Calculated properties

According to PBEsol0, OSSi in I2<sub>1</sub>2<sub>1</sub>2<sub>1</sub>, orthorhombic has a theoretical bandgap of 5.40 eV. According to PBEsol, FNa<sub>3</sub>Te in Pm-3m, cubic (+3.6% [111] uniaxial strain) has a strain energy of 4.034 meV/atom and a uniaxial stress σ (positive in tension) of 1.741 GPa. At the PBEsol+D3(BJ) level, HgMg<sub>2</sub>S<sub>8</sub>Zn<sub>5</sub> in P3m1, trigonal shows a hole effective mass (harmonic mean over directions) of 0.523 m₀. At the PBEsol0 level, Ba<sub>4</sub>FIN<sub>2</sub> in R-3m, rhombohedral shows a theoretical min. direct gap of 2.508 eV, a G<sub>H</sub> of 22.46 GPa, a Hill-averaged Young's modulus of 58.25 GPa, an elastic stiffness constant C<sub>11</sub> of 80.12 GPa, an elastic stiffness constant C<sub>12</sub> of 33.91 GPa and an elastic stiffness constant C<sub>13</sub> of 31.42 GPa. According to r2SCAN, Cd<sub>2</sub>Hg<sub>4</sub>S<sub>3</sub>Se<sub>3</sub> in P1, triclinic has a theoretical bandgap of 0.17 eV. According to PBEsol, CrMo<sub>2</sub>W in F-43m, cubic (under biaxial strain of -0.75% in the (001) plane) (remark: without LO-TO splitting) has a highest phonon wavenumber at q = 0 (without LO–TO splitting) of 266 cm⁻¹. At the MS-B86bl level, Pd<sub>3</sub>Sn in Pmmn, orthorhombic shows an average DOS within approximately ±0.2 eV of the Fermi level of 0.377 states/eV per atom. According to PBEsol+D3(BJ), CaMg<sub>2</sub>P<sub>2</sub> in P-3m1, trigonal (-3.6% [0001] uniaxial strain) has a V/N of 20.1 A^3/atom. At the r2SCAN+SOC level, C<sub>3</sub>Pb<sub>3</sub>Si<sub>2</sub> in Fmm2, orthorhombic shows an average DOS within approximately ±0.2 eV of the Fermi level of 0.508 states/eV per atom. At the MACE-MPA-0 (machine-learned potential) level, NbNiSi in P4/nmm, tetragonal shows a V/N of 13.8 A^3/atom. According to PBEsol, ordered Hf<sub>1.5</sub>Ti<sub>0.5</sub>Pd in P4mm, tetragonal has a V/N of 18.0 A^3/atom. At the r2SCAN level, Cd<sub>2</sub>InN in R-3m, rhombohedral shows an average DOS within approximately ±0.2 eV of the Fermi level of 0.354 states/eV per atom, an avg. Fermi velocity v<sub>F</sub> of 5.368 10⁵ m/s, an unscreened plasma energy averaged over polarisation directions of 4.876 eV, an intraband plasma energy for polarisation parallel to the basal plane of 5.376 eV, an orientationally averaged ρλ figure of merit of 17.50 10⁻¹⁶ Ω m² and a basal-plane ρλ of 16.28 10⁻¹⁶ Ω m². According to HSE06, Hg<sub>2</sub>MgSTe<sub>2</sub> in Cm, monoclinic has an average electron effective mass of 0.09 m₀. At the PET-MAD-S 1.6 (machine-learned potential) level, MgP<sub>4</sub> in P2<sub>1</sub>/c, monoclinic (at 5 GPa) shows an average lattice thermal conductivity at 300 K of 11.59 W/m-K and a Tr(κ<sub>L</sub>)/3 at 300 K with zero isotopic mass variance of 11.71 W/m-K. At the r2SCAN level, TiTaHfRu3 in P3m1 shows an electrical resistivity at 300 K of 24.4 μΩ cm. According to PET-OMAD-S (machine-learned potential), Ag2HgSnTe4 in #121 has a G<sub>H</sub> of 11.96 GPa, a Hill-averaged Young's modulus of 32.71 GPa, an elastic stiffness constant C<sub>11</sub> of 50.49 GPa, an elastic stiffness constant C<sub>12</sub> of 36.96 GPa, an elastic stiffness constant C<sub>13</sub> of 36.46 GPa and an elastic stiffness constant C<sub>33</sub> of 49.51 GPa.